At the r2SCAN-D4//ωB97X-D3(BJ) level, the product complex of the gas-phase ligand exchange WH2F4 + AlH3 → WH3F3 + AlH2F (singlet) (remark: not checked against measurements) shows an enthalpy at 298 K relative to the separated reactants of -254.8 kJ/mol.
At the r2SCAN+rVV10 level, a Si atom (in C2H6ClSi; bonded to 2 C and Cl, and to O of the surface) of reacted SiMe2Cl2 (split into C2H6ClSi (on Ir and O) and Cl (on Ir)) on Ir(111)-(2×2)-O (θ = 1/4, fcc sites) (adsorbate coverage of 0.98 per nm²) (remark: other products may be lower) shows a bond length Si-C of 1.85 Å, a bond length Si-Cl of 2.19 Å, a bond length Si-O (to the surface) of 1.60 Å and a height above the adsorbate-free surface's top heavy atom of 2.0 Å.
At the hybrid DFT (HSE06) level, the gallium-sulfur pair (Ga_Si–S_O) in alpha-quartz O2Si (space group P3_221) (charge +2, spin 1/2, about C1 symmetry, nucleus: O with 1 Si at 1.62 Å and 1 Ga at 1.75 Å, 2.78 Å from the atom with the most spin) shows a net p spin on the atom (in its PAW sphere) of 0.030 electrons.
According to DFT (r2SCAN), the magnesium-scandium pair (Mg_Si–Sc_Si) in 4H-CSi (lowest-energy configuration for each charge state) (remark: the spin is unsure; not checked against measurements) has a lowest principal value of the elastic dipole (positive if it expands the crystal) (charge +1, Fermi level at the valence band top) of 15.3 eV, a middle principal value of the elastic dipole (positive if it expands the crystal) (charge +1, Fermi level at the valence band top) of 27.6 eV and a highest principal value of the elastic dipole (positive if it expands the crystal) (charge +1, Fermi level at the valence band top) of 28.4 eV.
At the hybrid DFT (HSE06) level, the fluorine-fluorine pair (F_i–F_i) in GaInO4Zn (space group P2/m) (cation-ordered cell, M = 0 μB at charge 0, M = 1 μB at charge -1, metastable structure in charge state 0) (remark: a lower electronic state was found; it has rearranged away from the named sites; one charge is never the lowest (negative U); one vibration describes it poorly; such values missed their lab check) shows a Huang Rhys factor (charge 0, from the geometry of charge -1) of 71, an effective phonon energy (charge 0, along the 0/-1 configuration coordinate) of 29 meV and an effective phonon energy (charge -1, along the 0/-1 configuration coordinate) of 49 meV.
According to rev-vdW-DF2//r2SCAN+rVV10, the ligand transfer O* + GeF4 → O-GeF3* + F*, which hands F to a top Hf atom (originally bonded to 6 O) on bare m-HfO2(-111) surface (in-plane supercell area: 1.31 nm2) (remark: not checked against measurements; the ligand ends on another atom) has a reaction energy (from the separated reactants to the product, at the best site found) of -2.61 eV.
At the HSE06 on r2SCAN geometries level, an O atom (bonded to 2 Ga and 1 Zn at 1.88 to 2.03 Å) in amorphous Ga-Zn-O with Ga:Zn = 1:1 (melt-quench model no. 7, without defects) (remark: such values missed their lab check; a learned potential made the glass) shows a quadrupole coupling C_Q of ¹⁷O of 6.42 MHz.
At the ωB97X-D3(BJ) level, the transition state of the gas-phase ligand exchange Mo(CH2CHCH2)Cp(CO)2 + AlI3 → MoCpI(CO)2 + Al(CH2CHCH2)I2 (step 1 of 2 along the singlet reaction coordinate) shows a magnitude of the imaginary frequency of 92 cm-1 and a total Hirshfeld charge on the first reactant's atoms of 0.41 e.
According to r2SCAN+rVV10, the etch step CH2F2(g) → CH2F (on 1 La and 1 O) + F (on 3 La), with the surface's La-O formed (CH2F2 breaking its C-F bond) on hexagonal La2O3(0001) surface, bare (lateral cell size: 1.20 nm²) has a change in the cell's outward dipole (with the products adsorbed, from the surface before the step) of 0.01 e Å.
At the r2SCAN+rVV10 level, a free-standing (001) film of 6 cation layers cut from polar orthorhombic (Pca21) ZrO2 (polar axis c, 1×2 cell, with 2 × (OH⁻ added on the positive face and H⁺ added on the negative face), doped with 1 Ge for Zr per 53 Å² cell, dopants in the outermost cation layer at the polarization's positive face) (remark: not checked against measurements) shows a mean change on doping in the bond vectors of cation layer 1 (counted from the polarization's positive face) of 0.15 Å, a mean change on doping in the bond vectors of cation layer 2 (counted from the polarization's positive face) of 0.07 Å, a mean change on doping in the bond vectors of cation layer 3 (counted from the polarization's positive face) of 0.02 Å, a mean change on doping in the bond vectors of cation layer 4 (counted from the polarization's positive face) of 0.01 Å, a mean change on doping in the bond vectors of cation layer 5 (counted from the polarization's positive face) of 0.00 Å and a mean change on doping in the bond vectors of cation layer 6 (counted from the polarization's positive face) of 0.00 Å.
At the DFT (r2SCAN) level, an O atom (bonded to 2 Ga and 1 Zn; 3.40 Å from the defect) at an O vacancy holding one H (charge +1; as H on metal; the missing O was bonded to 1 Ga and 2 Zn; nearest metals Ga at 1.9 Å, Zn at 1.9 Å, Zn at 2.5 Å, Ga at 3.3 Å and Zn at 3.4 Å) in amorphous In-Ga-Zn oxide (In:Ga:Zn = 1:1:2) (remark: such values missed their lab check; a learned potential made the glass) shows a quadrupole coupling C_Q of ¹⁷O of 4.91 MHz and a field-gradient asymmetry η of 0.12.
At the TASK level, a Ge vacancy near the interface of SiO2 on Si0.75Ge0.25(110) strained to Si (2.9 Å into the Si0.75Ge0.25 from interface 1, at a site bonded to 1 Ge + 3 Si) (remark: one site in one model; one charge is only metastable; the defect moves or rebonds away from this site; a nearby site is lower; a lower state of another sort isn't counted; not converged with the cell's size; the same calculation in HSE06 missed its lab check) shows a transition level above valence band of Si0.75Ge0.25 (+2/+1) of -0.38 eV.
According to r2SCAN+rVV10, the removal of one surface atom as SiI2(g) on initially clean Si(111)-(2×2) adatom–rest-atom surface after adsorption of 10.4 I atoms per nm² (in-plane supercell area: 1.53 nm2) (remark: not checked against measurements; a rebuilt layer, which a real surface needn't reach; an upper bound) has a removal energy (at the easiest site found, with any ligands taken from the surface) of 2.45 eV.
At the ωB97X-D3(BJ) level, gas-phase ligand exchange between RhCl3 and BBr3 to form RhBrCl2 and BBr2Cl (remark: a ground state's spin is unsure) shows a reaction entropy at 298 K and 1 bar of 16.1 J/(mol K) and a zero-point contribution to the reaction enthalpy of 0.6 kJ/mol.
At the DD-RSH-CAM level, Pt on B's site in Al7BN8 (space group Cm) (an ordered alloy) shows an emission width at 300 K (electron capture at charge 0) of 0.59 eV.
According to harmonic transition-state theory on rev-vdW-DF2, the reaction SiH2Cl2* → SiHCl2* + H* on Si-terminated C54-TiSi2(111) precovered with 3.9 (Cp) per nm² (periodic surface cell of 1.82 square nanometres) (remark: this method missed its lab check on clean surfaces' barriers; the layer has a lower arrangement that the search missed; the barrier may be too high, as the path starts above the reactants' lowest state; the surface itself rearranges; the layer rearranges into a higher form than its reference, and a lower one may exist; the saddle is mainly another motion than the bond's breaking) has a log10 of the forward rate constant in s⁻¹ (200 °C) of 0.8, a log10 of the forward rate constant in s⁻¹ (300 °C) of 2.6, a log10 of the forward rate constant in s⁻¹ (400 °C) of 3.8 and a log10 of the reaction probability per collision from the gas (300 °C, if the layer doesn't block it) of -10.5.